Computed values

| formula | symmetry | case | method | result | experiment |
|---|---|---|---|---|---|
| alpha-cesium tetraiodocadmate | P2_1/m | - | r2SCAN+rVV10 | magnetization M 0.00 μB per atom | - |
| HfZrSe2S4 | Pm | - | r2SCAN+rVV10 | m*_DOS,e 1.13 m0; effective electron mass mn* in the direction of lowest mass 0.10 m0; electron effective mass in the heaviest direction 11.04 m0; splitting between the lowest and next conduction bands at the conduction band minimum 0.86 eV; density of states effective mass of holes mdh 4.20 m0; mh* along the lightest direction 0.64 m0 | - |
| BPO4 | P2/c | - | r²SCAN | E_form -2.45 eV/atom | - |
| RbCu4S3 | P4/mmm | - | r²SCAN | density 5.04 g/cm^3; energy above the convex hull of competing phases 10 meV atom⁻¹; cohesive energy Ec 3.67 eV/atom; density of states at the Fermi energy 0.47 per eV per atom | density = 4.975 g/cm³ (tetragonal, X-ray density) |
| Y5Si3 | P63/mcm | wavelength: 633, thickness: 10 | r²SCAN | CIE 1976 a,b chroma 3; solar absorptance αs (flat surface) 52 %; luminous transmittance in daylight (10 nm film) 29 %; spectral width of the hyperbolic region 0.00 eV; absolute reflectance anisotropy between polarizations at 633 nm 2 points | - |
| Li2ZnSi | F-43m | - | LAK | calculated Eg 0.46 eV | - |
| Sr2NiZrO6 | I4/m | - | r²SCAN | V/N 12.1 A^3/atom | - |
| Li2ZnGa3 | R-3m | - | r2SCAN, from the optical spectrum | Drude plasma frequency 6.05 eV | - |
| Y2Ru3Ge5 | Ibam | - | PBEsol | PBEsol orientation-averaged coefficient of linear thermal expansion α at 300 K in the full quasiharmonic approximation 10.1 10⁻⁶/K; PBEsol percentage of the other modes' thermal expansion cancelled at 300 K by phonons that stiffen on expansion 0.0 % | - |
| YBeBO4 | I-4 | - | r²SCAN | magnetization M 0.00 μB per atom | - |
| BaGaSn | P3m1 | - | r²SCAN | solar absorptance αs (flat surface) 57 %; plasmonic figure of merit −ε′/ε″ at 800 nm 0.00; R(800 nm) 44 %; luminous transmittance in daylight (10 nm film) 35 %; absolute reflectance anisotropy between polarizations at 800 nm 21 points | - |
| KGe5As5P2 | Pmc21 | - | PBEsol, on the structure from r2SCAN+rVV10, of the electrons alone, at long wavelengths | refractive index n (PBEsol) 2.969; PBEsol birefringence 1.240 | - |
| NaCuHfSe3 | Cmcm | gap: HSE06, wavelength: 589, thickness: 500 | r²SCAN | calculated Kane energy at the minimum direct band gap 0.39 eV | - |
| aluminum arsenite | Pnma | - | r2SCAN, of the electrons alone, at long wavelengths | index of refraction (n) 2.150; optical birefringence 0.143 | - |
| Na2Ga2As2O7 | P-3 | - | r2SCAN+rVV10 | magnetization M 0.00 μB per atom | - |
| CdCl2-type cadmium bromide | - | - | r2SCAN+rVV10 | hole effective mass in the heaviest direction 1.893 m0; energy separation between the highest and second-highest valence bands at the VBM k-point 0.81 eV; mean in-plane effective mass of holes mh* 1.89 m0 | - |